Computed values

Q: What does LAK on r2SCAN geometries give for a Zn atom (neighbours O at 1.96, 2.01, 2.16 and 2.20 Å; H at 1.73 Å; nearest metal Ga at 3.09 Å; 1.73 Å from the defect) at an O vacancy holding one H (charge 0; as H on metal; the missing O was bonded to 1 Ga and 2 Zn; nearest metals Ga at 1.7 Å, Zn at 1.8 Å, Zn at 2.2 Å, Zn at 2.6 Å and Ga at 3.2 Å) in amorphous InGaZnO_x (In/Ga/Zn molar ratio 1/3/6) (remark: a learned potential made the glass; this form is never the stable one in HSE06)?
A: The integrated s spin density within the atom's PAW sphere is 0.009 electrons, the p-orbital spin population in the atom's PAW sphere is 0.018 electrons and the n_d↑ − n_d↓ in the atom's PAW sphere is 0.011 electrons.

Task: estimate the r2SCAN result for an O atom (neighbours Ga at 1.85 Å (which has 4 O), Ga at 1.86 Å (3 O), Zn at 2.00 Å (5 O); 3.38 Å from the defect) at an O vacancy (charge +1; the missing O was bonded to 2 Ga and 2 Zn; nearest metals Zn at 1.9 Å, Ga at 2.0 Å, Ga at 2.5 Å, Zn at 2.6 Å and Zn at 3.1 Å) in Ga-Zn-O in the amorphous phase (Ga:Zn at. ratio 1:1) (remark: a learned potential made the glass; this form is never the stable one in HSE06).
Answer: integrated s spin density within the atom's PAW sphere 0.003 electrons and p-orbital spin population in the atom's PAW sphere 0.050 electrons

Q: What does LAK on r2SCAN geometries give for a Zn atom (neighbours O at 1.99, 2.01 and 2.01 Å; nearest metal Zn at 2.65 Å; 1.86 Å from the defect) with the most spin in its sphere at an O vacancy (charge +1; the missing O was bonded to 1 Ga and 3 Zn; nearest metals Zn at 1.8 Å, Zn at 1.9 Å, Zn at 2.6 Å, Ga at 3.0 Å and In at 3.4 Å) in amorphous InGaZnO4 (remark: a learned potential made the glass; this form is never the stable one in HSE06)?
A: The integrated s spin density within the atom's PAW sphere is 0.085 electrons, the p-orbital spin population in the atom's PAW sphere is 0.066 electrons and the n_d↑ − n_d↓ in the atom's PAW sphere is -0.007 electrons.

Task: estimate the LAK on r2SCAN geometries result for an H atom (neighbours Ga at 1.78 Å (which has 2 O), Zn at 1.80 Å (3 O), In at 2.23 Å (5 O); nearest O at 2.67 and 2.79 Å) at an O vacancy holding one H (charge 0; as H on metal; the missing O was bonded to 1 In, 1 Ga and 1 Zn; nearest metals Zn at 2.0 Å, Ga at 2.2 Å, In at 2.2 Å, Ga at 3.0 Å and Zn at 3.5 Å) in amorphous InGaZnO_x (In/Ga/Zn molar ratio 2/1/1) (remark: a learned potential made the glass; the structure isn't a minimum in HSE06; it may ionize in a larger cell; this form is never the stable one in HSE06).
Answer: integrated s spin density within the atom's PAW sphere 0.019 electrons

Q: What does LAK on r2SCAN geometries give for a Zn atom (neighbours O at 2.00, 2.01, 2.03, 2.31, 2.33 and 2.45 Å; nearest metal Zn at 2.81 Å; 4.63 Å from the defect) at an O vacancy (charge +1; the missing O was bonded to 2 In and 1 Zn; nearest metals Zn at 1.7 Å, In at 1.8 Å, In at 2.3 Å, In at 3.3 Å and Zn at 3.6 Å) in amorphous In-Zn oxide (In:Zn = 1:2) (remark: a learned potential made the glass; this form is never the stable one in HSE06)?
A: The integrated s spin density within the atom's PAW sphere is 0.001 electrons, the p-orbital spin population in the atom's PAW sphere is 0.001 electrons and the n_d↑ − n_d↓ in the atom's PAW sphere is 0.002 electrons.

Q: What does HSE06 on r2SCAN geometries give for a Ga atom (neighbours O at 1.81, 1.84, 1.86 and 1.89 Å; nearest metal Ga at 3.01 Å; 3.99 Å from the defect) at an O vacancy (charge +1; the missing O was bonded to 3 Ga; nearest metals Ga at 1.7 Å, Ga at 1.9 Å, Ga at 2.6 Å, Ga at 3.4 Å and Zn at 3.4 Å) in amorphous In-Ga-Zn oxide (In:Ga:Zn = 1:2:1) (remark: a learned potential made the glass; this form is never the stable one in HSE06)?
A: The integrated s spin density within the atom's PAW sphere is -0.001 electrons, the p-orbital spin population in the atom's PAW sphere is -0.001 electrons and the n_d↑ − n_d↓ in the atom's PAW sphere is 0.001 electrons.

Task: estimate the LAK on r2SCAN geometries result for an H atom (neighbours Zn at 1.61 Å (which has 3 O), Zn at 1.75 Å (4 O); nearest O at 2.53 and 2.53 Å) at an O vacancy holding one H (charge 0; as H on metal; the missing O was bonded to 1 Ga and 2 Zn; nearest metals Zn at 1.4 Å, Zn at 2.0 Å, Ga at 2.6 Å, Ga at 3.2 Å and Zn at 3.5 Å) in Ga-Zn-O in the amorphous phase (Ga:Zn at. ratio 1:2) (remark: a learned potential made the glass; this form is never the stable one in HSE06).
Answer: integrated s spin density within the atom's PAW sphere 0.002 electrons

Q: What does LAK on r2SCAN geometries give for a Ga atom (neighbours O at 1.84, 1.85, 1.85 and 1.91 Å; nearest metal Ga at 2.91 Å; 6.9 Å from the defect) at an O vacancy holding one H (charge 0; as H on metal; the missing O was bonded to 3 Ga; nearest metals Ga at 1.8 Å, Ga at 1.8 Å, Ga at 1.9 Å, Ga at 3.1 Å and Ga at 3.7 Å) in am-Ga2O3 (remark: a learned potential made the glass; this form is never the stable one in HSE06)?
A: The integrated s spin density within the atom's PAW sphere is 0.003 electrons, the p-orbital spin population in the atom's PAW sphere is 0.003 electrons and the n_d↑ − n_d↓ in the atom's PAW sphere is 0.001 electrons.

Task: estimate the LAK on r2SCAN geometries result for an In atom (neighbours O at 2.09, 2.10, 2.22, 2.42 and 2.47 Å; nearest metal Zn at 3.14 Å; 2.26 Å from the defect) with the most spin in its sphere at an O vacancy (charge +1; the missing O was bonded to 1 In, 1 Ga and 1 Zn; nearest metals In at 2.3 Å, Zn at 2.3 Å, Ga at 2.6 Å, Zn at 3.2 Å and Ga at 3.6 Å) in amorphous InGaZnO_x (In/Ga/Zn molar ratio 1/3/2) (remark: a learned potential made the glass; it may ionize in a larger cell; this form is never the stable one in HSE06).
Answer: integrated s spin density within the atom's PAW sphere 0.076 electrons, p-orbital spin population in the atom's PAW sphere 0.052 electrons and n_d↑ − n_d↓ in the atom's PAW sphere 0.012 electrons

Q: What does r2SCAN give for an In atom (neighbours O at 2.08, 2.13, 2.16, 2.22 and 2.22 Å; nearest metal Zn at 3.22 Å; 2.46 Å from the defect) at an O vacancy (charge +1; the missing O was bonded to 2 In and 1 Ga; nearest metals Ga at 1.8 Å, In at 2.5 Å, In at 2.5 Å, Zn at 2.9 Å and Ga at 3.0 Å) in amorphous In-Ga-Zn oxide (In:Ga:Zn = 2:3:1) (remark: a learned potential made the glass; it may ionize in a larger cell; this form is never the stable one in HSE06)?
A: The integrated s spin density within the atom's PAW sphere is 0.013 electrons, the p-orbital spin population in the atom's PAW sphere is 0.005 electrons and the n_d↑ − n_d↓ in the atom's PAW sphere is 0.004 electrons.

Q: What does HSE06 on r2SCAN geometries give for an In atom (neighbours O at 2.07, 2.12, 2.17, 2.27 and 2.30 Å; nearest metal Ga at 3.10 Å; 4.79 Å from the defect) at an O vacancy (charge +1; the missing O was bonded to 2 In and 1 Ga; nearest metals Ga at 1.8 Å, In at 2.5 Å, In at 2.6 Å, Ga at 2.9 Å and In at 3.6 Å) in In-Ga-O in the amorphous phase (In:Ga at. ratio 3:1) (remark: a learned potential made the glass; it may ionize in a larger cell; this form is never the stable one in HSE06)?
A: The integrated s spin density within the atom's PAW sphere is 0.002 electrons, the p-orbital spin population in the atom's PAW sphere is 0.001 electrons and the n_d↑ − n_d↓ in the atom's PAW sphere is 0.001 electrons.

Task: estimate the HSE06 on r2SCAN geometries result for an O atom (neighbours Ga at 1.86 Å (which has 3 O), Zn at 1.98 Å (4 O), In at 2.21 Å (6 O), In at 2.23 Å (6 O); 3.27 Å from the defect) at an O vacancy (charge +1; the missing O was bonded to 3 In and 1 Ga; nearest metals Ga at 1.8 Å, In at 2.3 Å, In at 2.6 Å, In at 2.7 Å and In at 3.7 Å) in amorphous InGaZnO_x (In/Ga/Zn molar ratio 3/2/1) (remark: a learned potential made the glass; this form is never the stable one in HSE06).
Answer: integrated s spin density within the atom's PAW sphere 0.004 electrons and p-orbital spin population in the atom's PAW sphere 0.033 electrons

Q: What does HSE06 on r2SCAN geometries give for an In atom (neighbours O at 2.04, 2.11, 2.12, 2.27 and 2.40 Å; nearest metal Zn at 3.27 Å; 5.8 Å from the defect) at an O vacancy (charge +1; the missing O was bonded to 1 In and 3 Zn; nearest metals In at 1.8 Å, Zn at 1.9 Å, Zn at 2.2 Å, Zn at 2.6 Å and Zn at 3.3 Å) in In-Zn-O in the amorphous phase (In:Zn at. ratio 1:1) (remark: a learned potential made the glass; it may ionize in a larger cell; this form is never the stable one in HSE06)?
A: The integrated s spin density within the atom's PAW sphere is 0.002 electrons, the p-orbital spin population in the atom's PAW sphere is 0.000 electrons and the n_d↑ − n_d↓ in the atom's PAW sphere is 0.000 electrons.

Task: estimate the LAK on r2SCAN geometries result for an In atom (neighbours O at 2.05, 2.11, 2.18 and 2.28 Å; nearest metal Zn at 2.91 Å; 2.23 Å from the defect) at an O vacancy (charge +1; the missing O was bonded to 2 In and 1 Ga; nearest metals Ga at 1.7 Å, In at 2.2 Å, In at 2.4 Å, Ga at 3.2 Å and Zn at 3.4 Å) in amorphous In-Ga-Zn oxide (In:Ga:Zn = 3:1:2) (remark: a learned potential made the glass; it may ionize in a larger cell; this form is never the stable one in HSE06).
Answer: integrated s spin density within the atom's PAW sphere 0.027 electrons, p-orbital spin population in the atom's PAW sphere 0.038 electrons and n_d↑ − n_d↓ in the atom's PAW sphere 0.018 electrons

Task: estimate the r2SCAN result for an O atom (neighbours Zn at 1.88 Å (which has 4 O), Zn at 1.91 Å (4 O), Zn at 1.91 Å (3 O); 3.13 Å from the defect) at an O vacancy (charge +1; the missing O was bonded to 4 Zn; nearest metals Zn at 1.8 Å, Zn at 2.1 Å, Zn at 2.3 Å, Zn at 2.6 Å and Zn at 3.6 Å) in amorphous In-Zn oxide (In:Zn = 1:5) (remark: a learned potential made the glass; it may ionize in a larger cell; this form is never the stable one in HSE06).
Answer: integrated s spin density within the atom's PAW sphere 0.007 electrons and p-orbital spin population in the atom's PAW sphere 0.050 electrons

Task: estimate the LAK on r2SCAN geometries result for a Zn atom (neighbours O at 1.86, 1.86 and 1.92 Å; H at 1.68 Å; nearest metal Zn at 3.08 Å; 1.68 Å from the defect) at interstitial H (charge 0; as H on metal; nearest metals Zn at 1.7 Å, Zn at 2.8 Å, Ga at 3.2 Å, Ga at 3.3 Å and Ga at 3.4 Å) in Ga-Zn-O in the amorphous phase (Ga:Zn at. ratio 2:1) (remark: a learned potential made the glass; this form is never the stable one in HSE06).
Answer: integrated s spin density within the atom's PAW sphere -0.019 electrons, p-orbital spin population in the atom's PAW sphere 0.029 electrons and n_d↑ − n_d↓ in the atom's PAW sphere 0.099 electrons

Task: estimate the r2SCAN result for an O atom (neighbours Zn at 1.86 Å (which has 3 O), Ga at 1.94 Å (6 O), In at 2.14 Å (5 O); 3.13 Å from the defect) at an O vacancy (charge +1; the missing O was bonded to 1 In, 1 Ga and 1 Zn; nearest metals Ga at 1.7 Å, Zn at 2.0 Å, In at 2.1 Å, In at 3.3 Å and Zn at 3.4 Å) in amorphous InGaZnO_x (In/Ga/Zn molar ratio 2/1/2) (remark: a learned potential made the glass; the structure isn't a minimum in HSE06; this form is never the stable one in HSE06).
Answer: integrated s spin density within the atom's PAW sphere 0.003 electrons and p-orbital spin population in the atom's PAW sphere 0.062 electrons

Task: estimate the HSE06 on r2SCAN geometries result for an O atom (neighbours Ga at 1.98 Å (which has 5 O), In at 2.11 Å (5 O), In at 2.31 Å (5 O), In at 2.33 Å (4 O); 2.78 Å from the defect) at an O vacancy (charge +1; the missing O was bonded to 2 In and 1 Ga; nearest metals In at 2.0 Å, In at 3.0 Å, Ga at 3.1 Å, Ga at 3.2 Å and Ga at 3.3 Å) in In-Ga-O in the amorphous phase (In:Ga at. ratio 1:1) (remark: a learned potential made the glass; this form is never the stable one in HSE06).
Answer: integrated s spin density within the atom's PAW sphere 0.009 electrons and p-orbital spin population in the atom's PAW sphere 0.053 electrons

Q: What does LAK on r2SCAN geometries give for an In atom (neighbours O at 2.07, 2.07, 2.16, 2.22 and 2.35 Å; nearest metal Zn at 3.16 Å; 4.99 Å from the defect) at an O vacancy (charge +1; the missing O was bonded to 2 In and 2 Zn; nearest metals Zn at 1.8 Å, In at 2.1 Å, Zn at 2.2 Å, In at 2.9 Å and Zn at 3.0 Å) in In-Zn-O in the amorphous phase (In:Zn at. ratio 1:3) (remark: a learned potential made the glass; it may ionize in a larger cell; this form is never the stable one in HSE06)?
A: The integrated s spin density within the atom's PAW sphere is 0.001 electrons, the p-orbital spin population in the atom's PAW sphere is 0.002 electrons and the n_d↑ − n_d↓ in the atom's PAW sphere is 0.001 electrons.

Q: What does LAK on r2SCAN geometries give for an O atom (neighbours In at 2.05 Å (which has 5 O), In at 2.07 Å (5 O), In at 2.23 Å (6 O); 2.62 Å from the defect) at an O vacancy (charge +1; the missing O was bonded to 3 In and 1 Zn; nearest metals Zn at 1.9 Å, In at 2.1 Å, In at 2.6 Å, In at 2.6 Å and In at 3.2 Å) in amorphous InGaZnO_x (In/Ga/Zn molar ratio 2/1/3) (remark: a learned potential made the glass; it may ionize in a larger cell; this form is never the stable one in HSE06)?
A: The integrated s spin density within the atom's PAW sphere is 0.003 electrons and the p-orbital spin population in the atom's PAW sphere is 0.069 electrons.

Q: What does HSE06 on r2SCAN geometries give for an In atom (neighbours O at 2.09, 2.14, 2.16, 2.22 and 2.24 Å; nearest metal In at 3.30 Å; 4.43 Å from the defect) at an O vacancy (charge +1; the missing O was bonded to 1 In, 1 Ga and 1 Zn; nearest metals Zn at 1.7 Å, Ga at 1.9 Å, In at 2.7 Å, Zn at 3.3 Å and Zn at 3.3 Å) in amorphous InGaZnO_x (In/Ga/Zn molar ratio 5/1/6) (remark: a learned potential made the glass; it may ionize in a larger cell; this form is never the stable one in HSE06)?
A: The integrated s spin density within the atom's PAW sphere is 0.003 electrons, the p-orbital spin population in the atom's PAW sphere is 0.001 electrons and the n_d↑ − n_d↓ in the atom's PAW sphere is 0.000 electrons.

Task: estimate the LAK on r2SCAN geometries result for an In atom (neighbours O at 2.07, 2.08, 2.09, 2.10 and 2.29 Å; nearest metal Ga at 3.05 Å; 6.28 Å from the defect) at an O vacancy holding one H (charge 0; as H on metal; the missing O was bonded to 1 In, 1 Ga and 2 Zn; nearest metals Zn at 1.7 Å, Zn at 1.9 Å, Ga at 2.2 Å, In at 2.4 Å and Ga at 3.5 Å) in amorphous InGaZnO_x (In/Ga/Zn molar ratio 1/4/1) (remark: a learned potential made the glass; this form is never the stable one in HSE06).
Answer: integrated s spin density within the atom's PAW sphere 0.003 electrons, p-orbital spin population in the atom's PAW sphere 0.003 electrons and n_d↑ − n_d↓ in the atom's PAW sphere 0.001 electrons

Task: estimate the LAK on r2SCAN geometries result for an O atom (neighbours Ga at 1.83 Å (which has 3 O), Ga at 1.84 Å (4 O), Zn at 2.05 Å (4 O); 3.64 Å from the defect) at an O vacancy (charge +1; the missing O was bonded to 1 In, 1 Ga and 2 Zn; nearest metals Zn at 2.2 Å, Ga at 2.3 Å, In at 2.5 Å, Zn at 2.7 Å and Zn at 2.9 Å) in amorphous InGaZnO_x (In/Ga/Zn molar ratio 1/1/2) (remark: a learned potential made the glass; this form is never the stable one in HSE06).
Answer: integrated s spin density within the atom's PAW sphere 0.007 electrons and p-orbital spin population in the atom's PAW sphere 0.083 electrons

Q: What does r2SCAN give for an H atom (neighbours Zn at 1.67 Å (which has 3 O), Zn at 1.70 Å (4 O); nearest O at 2.57 and 2.63 Å) at interstitial H (charge 0; as H on metal; nearest metals Zn at 1.7 Å, Zn at 1.7 Å, Zn at 3.3 Å, Ga at 3.4 Å and In at 3.5 Å) in amorphous In-Ga-Zn oxide (In:Ga:Zn = 1:1:4) (remark: a learned potential made the glass; the structure isn't a minimum in HSE06; this form is never the stable one in HSE06)?
A: The integrated s spin density within the atom's PAW sphere is 0.111 electrons.